DFT results

Crystal, Symmetry, System, Theory, Remark, Result
4H-AlN, -, "point defect P_N, 2a (0, 0, 0.31)", r²SCAN with HSE06 band edges, -, unpaired electrons (charge +3) 1; unpaired electrons (charge +2) 2; unpaired electrons (charge +1) 1; unpaired electrons (charge 0) 0.00
Ti₃O₃N₂, "Cm, #8", point defect Tiᵢ, r²SCAN with HSE06 band edges, -, unpaired electrons (charge +4) 0.00; unpaired electrons (charge +3) 1
HfSnO₄, "Cmmm, #65", point defect Al_Sn, r²SCAN with HSE06 band edges, further charges may be stable, unpaired electrons (charge 0) 1; unpaired electrons (charge -1) 0.00
Fr₃Lu(PO₄)₂, "P-3m1, #164", point defect Mg_Lu, r²SCAN with HSE06 band edges, further charges may be stable, unpaired electrons (charge 0) 1; unpaired electrons (charge -1) 0.00
3R-WSe₂, -, "point defect W_Se, 3a (0, 0, 0.42)", r²SCAN+rVV10 with HSE06 band edges, -, unpaired electrons (charge +2) 0.00; unpaired electrons (charge +1) 1
stannite Cu₂HgSnTe₄, -, point defect Sb_Sn, r²SCAN+rVV10 with HSE06 band edges, -, unpaired electrons (charge +1) 0.00; unpaired electrons (charge 0) 1
MgZnSe₂, "R3m, #160", point defect Fe_Mg, r²SCAN+rVV10 with HSE06 band edges, -, unpaired electrons (charge +1) 5; unpaired electrons (charge 0) 4
AgCuAl₂Se₄, "I-42m, #121", point defect V_Se, r²SCAN with HSE06 band edges, -, unpaired electrons (charge +2) 0.00; unpaired electrons (charge 0) 0.00; unpaired electrons (charge -1) 1
CaSc2O4, Fd-3m, interstitial Sc, r²SCAN with HSE06 band edges, further charges may be stable, unpaired electrons (charge +3) 0.00; unpaired electrons (charge +2) 1
Sr₄AlNbO₈, "P2₁/c, #14", point defect V_Al, r²SCAN with HSE06 band edges, further charges may be stable, unpaired electrons (charge +1) 0.00; unpaired electrons (charge 0) 1; unpaired electrons (charge -1) 0.00; unpaired electrons (charge -3) 0.00
CdAl₄Sb₄S, "R3m, #160", "point defect Fe_Al, 3a (0, 0, 0.39)", r²SCAN+rVV10 with HSE06 band edges, -, unpaired electrons (charge 0) 5; unpaired electrons (charge -1) 4
Ag₂AlBS₄, "I-4, #82", point defect V_B, r²SCAN with HSE06 band edges, further charges may be stable, unpaired electrons (charge +1) 0.00; unpaired electrons (charge -1) 2; unpaired electrons (charge -2) 1; unpaired electrons (charge -3) 0.00